| Crystal | Space group | Case | Theory | Result |
|---|---|---|---|---|
| Sr3VN3 | Cmcm | neutral Va_Sr (site 2 of 2), calculated in a cell of 28 atoms | PBEsol+DMFT | largest lasting moment of a d shell in the paramagnet 0.578 μB; largest instantaneous moment of a d shell 1.664 μB |
| TaPd (100) surface | P4/nmm | 9.8 Å thick | r²SCAN | work function 4.02 eV |